{"formula": "otherwise clean Ge(001)-2×1 having one Sb atom as dimer partner of the first atom", "case": "reaction Cl* + H* → HCl(g) (recombinative desorption) at neighbouring atoms of two dimers in one row (Ge-Cl and Ge-H), 2.56 nm² supercell", "xc": "HSE06-D3(BJ)//r²SCAN+rVV10", "remark": "r2SCAN+rVV10 missed its lab check on barriers; no saddle was found", "activation barrier [eV]": 2.01}
{"formula": "c-CH2CH2CH2CHCH/Ru(10-11)", "xc": "r²SCAN+rVV10//rev-vdW-DF2", "remark": "the same calculation in rev-vdW-DF2 missed its lab check on binding energies", "harmonic free energy of adsorption at 10 Pa (200 °C) [eV]": -0.80, "harmonic free energy of adsorption at 10 Pa (300 °C) [eV]": -0.53, "harmonic free energy of adsorption at 10 Pa (400 °C) [eV]": -0.25}
{"formula": "Si(100)-2×1 with the dangling bond of every dimer atom saturated by one F", "case": "etch step (*O)(*Si)(*SiF)SiF + HF(g) → (*O)(*SiF)SiF2 + *SiH (HF breaking the Si-Si back bond; O inserted in one of its back bonds), cell area 1.18 nm²", "xc": "r²SCAN+rVV10", "length of the new Si-F bond in the product [Å]": 1.58, "length of the new Si-H bond in the product [Å]": 1.47}
{"formula": "polar orthorhombic zirconium oxide", "case": "platinum substituting for zirconium (Pt_Zr)", "xc": "r²SCAN with HSE06 band edges", "remark": "a charge may not be stable", "zero phonon line (hole capture at charge -1) [eV]": 2.85, "relaxation energy (hole capture at charge -1) [eV]": 1.35, "mean phonon energy (hole capture at charge -1) [meV]": 43, "lower bound on the Huang Rhys factor (hole capture at charge -1)": 31.1, "classical barrier to nonradiative capture (hole capture at charge -1) [eV]": 0.42, "emission width at 300 K (hole capture at charge -1) [eV]": 0.69}
{"formula": "fully OH-covered 4H-SiC(0001) with one OH on each top Si site", "case": "reaction Mo(CO)6 → Mo(CO)5* + CO, surface cell area 0.98 nm²", "xc": "r²SCAN+rVV10", "remark": "on the hexagonally stacked one of this polytype's two terraces", "Mo-O distance at the transition state (a bond that the reaction forms) [Å]": 3.34, "Mo-C distance at the transition state (a bond that the reaction breaks) [Å]": 3.23, "lower bound on the transition state's imaginary frequency [cm-1]": 86, "zero-point correction to the transition-state energy (relative to the separated reactants) [eV]": -0.03}
{"formula": "V_N near the interfaces of Si3N4 on polar-terminated GaN", "case": "6.0 Å inside GaN from its N-polar (000-1) interface with Si3N4 (interface 2), bonded to 4 Ga", "xc": "HSE", "remark": "one site in one model; this method missed its lab check", "isotropic Ga-69 hyperfine coupling of the atom with the most spin (charge state +2) [MHz]": 47.6}
{"formula": "ZnInGaO4", "sg": "R3m", "case": "Re on Ga's site", "xc": "r²SCAN with HSE06 band edges", "remark": "an unsure finite-size correction", "zero phonon line (electron capture at charge +3) [eV]": 1.87, "relaxation energy (electron capture at charge +3) [eV]": 0.78, "mean phonon energy (electron capture at charge +3) [meV]": 81, "lower bound on the Huang Rhys factor (electron capture at charge +3)": 9.7, "classical barrier to nonradiative capture (electron capture at charge +3) [eV]": 0.38, "emission width at 300 K (electron capture at charge +3) [eV]": 0.62}
{"formula": "B3Cr5", "sg": "I4/mcm", "case": "r2SCAN-optimized geometry", "xc": "LAK + Boltzmann transport with a constant relaxation time", "remark": "the same calculation in r2SCAN missed its lab check on Hall coefficients for a constant mean free path", "ordinary weak-field Hall coefficient at 295 K (negative if electron-like) (field along a) [×10⁻¹⁰ m³/C]": -1.94, "ordinary weak-field Hall coefficient at 295 K (negative if electron-like) (field along c) [×10⁻¹⁰ m³/C]": -3.27, "ordinary weak-field Hall coefficient at 295 K (negative if electron-like) (averaged over directions) [×10⁻¹⁰ m³/C]": -2.38}
{"formula": "adsorbed Al(C2H5)I2 on Al-terminated Al3Ti(110)", "xc": "rev-vdW-DF2", "zero-point energy change on adsorption [eV]": 0, "net Bader charge on the adsorbate [e]": -1.04, "work function change on adsorption (one adsorbate per 1.4 nm²) [eV]": 0.31, "highest harmonic wavenumber of the adsorbate [cm-1]": 2969}
{"formula": "B-doped wurtzite GaN with B on 16.7% of cation sites", "case": "(0001) thin film under 0% biaxial strain, one quasirandom Ga40B8N48 supercell", "xc": "r²SCAN+rVV10", "remark": "not checked against measurements", "longitudinal sound speed along c at open circuit [km/s]": 8.15}
{"formula": "amorphous In-Ga-Zn oxide (In:Ga:Zn = 1:1:4)", "case": "Zn atom (bonded to 4 O; 3.72 Å from the defect) at interstitial H (charge +1; as a hydroxyl; nearest metals Ga at 2.4 Å, Zn at 2.6 Å, In at 2.6 Å, Ga at 3.1 Å and Ga at 3.5 Å)", "xc": "r²SCAN", "remark": "not checked against measurements; a learned potential made the glass; without the cell's charged background, about 0.2 eV higher per unit of positive charge; with the core hole its sign may differ", "initial-state Zn 1s binding-energy shift (relative to its element's mean in the defect-free film) [eV]": 0.68, "initial-state Zn 1s binding-energy shift (relative to the same atom without the defect) [eV]": 0.01}
{"formula": "Si0.5Ge0.5(100)-(2×1) with the single dangling bond of every dimer atom passivated by H", "case": "band of the Ge-H stretch of GeH bonded to three Si (one mode per cell) at the reacting site after the step Si-H* + MoO2Cl2 → Si-MoO2Cl* + HCl, 1.2 nm² surface cell", "xc": "GGA-PBEsol", "remark": "one random arrangement of the alloy; the product may have lower forms", "harmonic wavenumber [cm-1]": 2031}
{"formula": "GaP (gallium(III) phosphide)", "case": "tin substituting for phosphorus (Sn_P), charge state -1, free-carrier scattering neglected, defect concentration 1 × 10²⁰ cm⁻³", "xc": "HSE06 (partly with r²SCAN force constants) + T-matrix and Boltzmann transport", "remark": "the same calculation in r2SCAN missed its lab check on dopants that give free carriers; the defect's scattering is probably a little low", "lattice thermal conductivity at 300 K (with only the defect's force-constant change) [W/(m K)]": 74.7}
{"formula": "substitutional hydrogen on an oxygen site, H_O, in amorphous indium gallium zinc oxide (In:Ga:Zn = 4:1:1)", "case": "H bound to a pair of In atoms at distances of 1.84 and 2.00 Å, q = +1, no O closer to H than the one at 2.66 Å", "xc": "r²SCAN", "remark": "a learned potential made the glass; this method's wavenumbers just missed their lab check", "highest harmonic wavenumber of H [cm-1]": 1398, "Bader charge of H [e]": -0.42}
{"formula": "pristine (10-10) facet of β-phase Si3N4", "case": "C atom (in CH3; bonded to 3 H, and to Si of the surface) of reacted AlMe2Cl (split into CH3Al (on N), CH3 (on Si) and Cl (on Si)), adsorbed at a surface density of 0.76 × 10¹⁴ per cm²", "xc": "r²SCAN+rVV10", "remark": "other products may be lower", "bond length C-H [Å]": 1.09, "bond length C-Si (to the surface) [Å]": 1.84, "height above the adsorbate-free surface's top heavy atom [Å]": 2.4}
{"formula": "HBr adsorbed on the clean TiN(100) surface", "case": "molecular adsorption, coverage 0.86 nm⁻²", "xc": "RPA@PBEsol//r²SCAN+rVV10", "remark": "not checked against measurements; at best metastable, as a reacted form is lower in r2SCAN+rVV10", "adsorption energy (negative if bound) [eV]": -0.18}